crystal; system; functional; remark; stable charge with the Fermi level at the VBM of 4H-SiC [e]; stable charge with the Fermi level at the CBM of 4H-SiC [e]
interstitial C near the interface between nitrided SiO2 and the (11-20) face of 4H-SiC; 4H-SiC side of interface 2, 0.9 Å deep, C_1Si_2 in the +2 state, Si_4 in the -2 state; r2SCAN; "one site in one model; shallow levels aren't counted; the defect moves or rebonds away from this site"; 1; -2